| compound | symmetry | theory | real part of the dielectric function at 633 nm | imaginary part of the dielectric constant at a wavelength of 633 nm |
|---|---|---|---|---|
| monoclinic Ca2Ni2Si | C2/c | r²SCAN | -3.6 | 16 |